{"compound": "C2H4O3Se", "space_group": "P-1", "method": "r²SCAN+D4", "formation energy [eV/atom]": -0.43}
{"compound": "Ba1 Hg2 Sn2", "space_group": "C2/m", "method": "r2SCAN", "volume [Å³/atom]": 30.0}
{"compound": "Ge1 Li2 Mg2 O5", "space_group": "P21", "method": "PBEsol", "volume [Å³/atom]": 11.1}
{"compound": "LiBaSmSe3", "space_group": "Cmcm", "method": "PBE", "formation energy [eV/atom]": -1.84}
{"compound": "Cu2 Se3 Si1", "space_group": "Cc", "method": "HSE06", "computed least direct gap [eV]": 1.51, "density [g/cm³]": 5.15, "energy above competing phases [meV/atom]": -20, "experiment": "density = 5.237 g/cm³ (β, monoclinic, X-ray density)"}
{"compound": "Au1 I2 Rb1", "space_group": "P6222", "method": "PBE", "volume [Å³/atom]": 86.2}
{"compound": "tavorite-type Fe(SO4)(OH)", "space_group": "C2/c", "method": "HSE06", "computed least direct gap [eV]": 3.90}
{"compound": "Hf1 O6 Ra2 W1", "space_group": "I4/mmm", "method": "HSE06", "formation energy [eV/atom]": -2.78}
{"compound": "germylrubidium", "space_group": "Pnma", "method": "G₀W₀@r²SCAN, before the exciton", "computed band gap by G0W0, before the exciton [eV]": 4.58}
{"compound": "dibarium ferrite", "space_group": "Pmma", "method": "r²SCAN+U", "volume [Å³/atom]": 14.8}
{"compound": "Ca3 Hg1 Tl1", "space_group": "Pmc21", "system": "compare: mixture", "method": "LDA against the same mixture", "energy in LDA above the mixture of its competing phases [meV per atom]": 33}
{"compound": "Ag1 Cr1 Cs2 I6", "space_group": "Fm-3m", "method": "r²SCAN+rVV10", "density [g/cm³]": 5.21, "energy above competing phases [meV/atom]": 27, "cohesive energy [eV/atom]": 2.75}